First-principles data

r²SCAN predicts that Zr3Rh2PdZn2Al [Amm2] has an average QTAIM atomic volume of Zr of 14.1 Å³, an average QTAIM atomic volume of Rh of 23.6 Å³, an average QTAIM atomic volume of Pd of 22.9 Å³, an average QTAIM atomic volume of Zn of 15.4 Å³ and an average QTAIM atomic volume of Al of 9.9 Å³. r2SCAN+U predicts that trigonal LiAgMnCl$_6$ [No. 163] has an average QTAIM atomic volume of Li of 3.5 Å³, an average QTAIM atomic volume of Ag of 18.2 Å³, an average QTAIM atomic volume of Mn of 8.7 Å³ and an average QTAIM atomic volume of Cl of 27.0 Å³. r²SCAN predicts that monoclinic Ba$_8$MgZn$_2$ [No. 12] has an average QTAIM atomic volume of Ba of 42.7 Å³, an average QTAIM atomic volume of Mg of 67.4 Å³ and an average QTAIM atomic volume of Zn of 54.7 Å³. r²SCAN gives Ta2AuC [R-3m] an average QTAIM atomic volume of Ta of 12.9 Å³, an average QTAIM atomic volume of Au of 22.1 Å³ and an average QTAIM atomic volume of C of 11.1 Å³.